gaseous WCp(CO)2, name: dicarbonyl(cyclopentadienyl)tungsten; binary-encounter-Bethe (BEB) theory on G0W0 levels//ωB97X-D3(BJ) (remark: not checked against measurements; a ground state's spin is unsure); electron-impact TICS at 50 eV 22.8 Å²; electron-impact TICS at 70 eV 24.1 Å²; electron-impact TICS at 100 eV 23.5 Å²; electron-impact TICS at 200 eV 18.8 Å²; electron-impact TICS at 500 eV 11.2 Å²; electron-impact TICS at 1000 eV 6.81 Å²
gaseous Nb(NtBu)F, name: (tert-butylimido)fluoroniobium; binary-encounter-Bethe (BEB) theory on G0W0 levels//ωB97X-D3(BJ) (remark: not checked against measurements); electron-impact TICS at 50 eV 19.8 Å²; electron-impact TICS at 70 eV 20.9 Å²; electron-impact TICS at 100 eV 20.4 Å²; electron-impact TICS at 200 eV 16.3 Å²; electron-impact TICS at 500 eV 9.66 Å²; electron-impact TICS at 1000 eV 5.88 Å²
gaseous Mo(PhEt)(CO)3, name: tricarbonyl(ethylbenzene)molybdenum; binary-encounter-Bethe (BEB) theory on G0W0 levels//ωB97X-D3(BJ) (remark: not checked against measurements); electron-impact TICS at 50 eV 33.2 Å²; electron-impact TICS at 70 eV 35.4 Å²; electron-impact TICS at 100 eV 34.7 Å²; electron-impact TICS at 200 eV 27.9 Å²; electron-impact TICS at 500 eV 16.6 Å²; electron-impact TICS at 1000 eV 10.1 Å²
gaseous Zr(NH2), name: amidozirconium; binary-encounter-Bethe (BEB) theory on G0W0 levels//ωB97X-D3(BJ) (remark: not checked against measurements; a ground state's spin is unsure); electron-impact TICS at 50 eV 10.4 Å²; electron-impact TICS at 70 eV 10.1 Å²; electron-impact TICS at 100 eV 9.33 Å²; electron-impact TICS at 200 eV 6.95 Å²; electron-impact TICS at 500 eV 3.93 Å²; electron-impact TICS at 1000 eV 2.35 Å²
gaseous Hf(NMe2)(OH), name: (dimethylamido)(hydroxo)hafnium; binary-encounter-Bethe (BEB) theory on G0W0 levels//ωB97X-D3(BJ) (remark: not checked against measurements); electron-impact TICS at 50 eV 16.3 Å²; electron-impact TICS at 70 eV 16.7 Å²; electron-impact TICS at 100 eV 16.0 Å²; electron-impact TICS at 200 eV 12.5 Å²; electron-impact TICS at 500 eV 7.32 Å²; electron-impact TICS at 1000 eV 4.43 Å²
gaseous LuF, name: lutetium monofluoride; binary-encounter-Bethe (BEB) theory on G0W0 levels//ωB97X-D3(BJ) (remark: not checked against measurements); electron-impact TICS at 50 eV 6.09 Å²; electron-impact TICS at 70 eV 6.34 Å²; electron-impact TICS at 100 eV 6.26 Å²; electron-impact TICS at 200 eV 5.41 Å²; electron-impact TICS at 500 eV 3.74 Å²; electron-impact TICS at 1000 eV 2.57 Å²
gaseous Cr(CO)5, name: pentacarbonylchromium; binary-encounter-Bethe (BEB) theory on G0W0 levels//ωB97X-D3(BJ) (remark: not checked against measurements); electron-impact TICS at 50 eV 16.8 Å²; electron-impact TICS at 70 eV 18.8 Å²; electron-impact TICS at 100 eV 19.3 Å²; electron-impact TICS at 200 eV 16.7 Å²; electron-impact TICS at 500 eV 10.5 Å²; electron-impact TICS at 1000 eV 6.56 Å²
gaseous ZnMe(NC4H8), name: methyl(pyrrolidino)zinc; binary-encounter-Bethe (BEB) theory on G0W0 levels//ωB97X-D3(BJ) (remark: not checked against measurements); electron-impact TICS at 50 eV 18.4 Å²; electron-impact TICS at 70 eV 19.6 Å²; electron-impact TICS at 100 eV 19.3 Å²; electron-impact TICS at 200 eV 15.9 Å²; electron-impact TICS at 500 eV 9.76 Å²; electron-impact TICS at 1000 eV 6.07 Å²